Calculated properties

amorphous SiO2 with 4.1 OH per nm², band of the twist of CH2 bonded to C and N (mixed with the rock of CH3 bonded to C; the lower in wavenumber of 2 such; one mode per cell) at the reacting site before the step (O)2Hf(NEtMe)2* + H2O → (O)2Hf(NEtMe)(OH)* + HNEtMe (earlier: Hf(NEtMe)4 binds at O-H and loses NEtMe as HNEtMe, then the grafted group loses NEtMe as HNEtMe to another O-H), 1.5 nm² cell
functional: DFT (PBEsol)
remark: such values missed their lab check in r2SCAN+rVV10; one small patch, and a learned potential made the glass
harmonic vibrational wavenumber ν̃: 1226 cm^-1